First-principles data

BaMg₂Sb₂(0001) slab (#164), top layer a half layer of Ba, then Sb, from the bulk band edges; r2SCAN+rVV10 (remark: The ionisation energy lies outside the usual range, so it may be wrong); EA 0.6 eV
Sc₄Pt₅In(101) slab (#123), top layer ScPt, then PtIn and, on the other side, top layer ScPt, then ScPt, ScPt and PtIn; r²SCAN; average surface energy 1.74 J m-2; average isotropic surface stress (positive = tensile) 1.1 N/m
ordered CuGa₀.₅Al₀.₅SeS(111̄) slab (#5), top layer S, then Ga, from the bulk band edges; r²SCAN; ionization energy 5.4 eV
Zn2SnSe4 (I-4), Mn on Sn's site; r2SCAN+rVV10 with HSE06 band edges; PL FWHM (300 K, electron capture, initial charge 0) 0.27 eV